Calculated properties

Ca1 Cl2 I4 Rb1 V1 in C2 was studied in mBEEF, where its net moment equals 0.22 μB per atom.
Cu4MnSe4 in I-42m was studied in DFT (PBEsol), where its net moment equals 0.33 μB per atom.